## freestanding ZrO2 membrane with (101) faces and 8 cation layers, derived from the polar oIII polymorph (Pca2_1), polar axis c, with 1 × (O²⁻ added on the positive face and O²⁻ taken off on the negative face) per 37 Å² cell
r²SCAN+rVV10 results
remark: not checked against measurements
mean metal–ligand bond distance ⟨d⟩ in metal layer 1 numbered from the positive polar face: 2.024 Å
mean metal–ligand bond distance ⟨d⟩ in metal layer 2 numbered from the positive polar face: 2.143 Å
mean metal–ligand bond distance ⟨d⟩ in metal layer 3 numbered from the positive polar face: 2.182 Å
mean metal–ligand bond distance ⟨d⟩ in metal layer 4 numbered from the positive polar face: 2.183 Å
mean metal–ligand bond distance ⟨d⟩ in metal layer 5 numbered from the positive polar face: 2.157 Å
mean metal–ligand bond distance ⟨d⟩ in metal layer 6 numbered from the positive polar face: 2.146 Å

## a free-standing (201) film of 3 cation layers cut from antipolar orthorhombic (Pbca) HfO2, indexed on a 10.0 × 5.2 × 5.0 Å cell, bare
r²SCAN+rVV10 results
remark: not checked against measurements; the film left that phase as it relaxed, and what it became depends on the search
average nearest-neighbour bond length in cation plane 1 counted inwards from the surface (mean of upper and lower faces): 2.063 Å
average nearest-neighbour bond length in cation plane 2 counted inwards from the surface (mean of upper and lower faces): 2.128 Å

## freestanding Hf0.5Zr0.5O2 membrane with (011) faces and 8 cation layers, derived from the polar oIII polymorph (Pca2_1), P_s along c, interleaved Hf and Zr atomic layers, each surface carrying 3 H2O and the positive one donating 1 H⁺ to the negative one, counts per 37 Å² cell
r²SCAN+rVV10 results
remark: not checked against measurements
mean metal–ligand bond distance ⟨d⟩ in metal layer 1 numbered from the positive polar face: 2.113 Å
mean metal–ligand bond distance ⟨d⟩ in metal layer 2 numbered from the positive polar face: 2.151 Å
mean metal–ligand bond distance ⟨d⟩ in metal layer 3 numbered from the positive polar face: 2.139 Å
mean metal–ligand bond distance ⟨d⟩ in metal layer 4 numbered from the positive polar face: 2.140 Å
mean metal–ligand bond distance ⟨d⟩ in metal layer 5 numbered from the positive polar face: 2.140 Å
mean metal–ligand bond distance ⟨d⟩ in metal layer 6 numbered from the positive polar face: 2.142 Å